DFT results

## Cu(100) (clean surface), ordered monolayer of the phosphonic acid C4H11O3P (R-PO(OH)2 → RPO3H* + ½ H2, R = butyl), molecules packed at 4.51 per nm², 2 to a cell
rev-vdW-DF2 results
remark: not checked against measurements
ΔE_rxn per molecule (vs uncoated surface + gas, negative if favourable): -1.98 eV
area-normalised energy of reaction between the uncoated substrate and the vapour (negative when exothermic): -8.9 eV/nm²
work function of the bare surface: 4.81 eV